Computed values

formula & symmetry & functional & result \\
\hline
Ba3V4(PO4)6 & P21 & r2SCAN+U & nearest-neighbour P–O distance 1.51 angstrom; nearest-neighbour V–O distance 1.93 angstrom; nearest-neighbour Ba–O distance 2.69 angstrom \\
BeCsP & C2/m & r2SCAN+rVV10 & formation energy per atom -0.62 eV/atom \\
EuHf(BO3)2 & R-3 & DFT-r2SCAN & nearest-neighbour B–O distance 1.37 angstrom; nearest-neighbour Hf–O distance 2.08 angstrom; nearest-neighbour Eu–O distance 2.56 angstrom \\
Sc5Mg2Co2Pd & P4/mbm & DFT-r2SCAN & maximum ρλ over the transport axes 29.6 ×10⁻¹⁶ Ω m² \\